First-principles data

Ni2SrO4Br [P21/m]
functional: r2SCAN+rVV10
heat of formation: -1.62 eV per atom

PtK2O2 [Immm]
functional: r²SCAN
heat of formation: -1.21 eV per atom

LaOsO4 [P2/c]
functional: r²SCAN
heat of formation: -2.23 eV per atom

PdNa2H2 [I4/mmm]
functional: r²SCAN
heat of formation: -0.32 eV per atom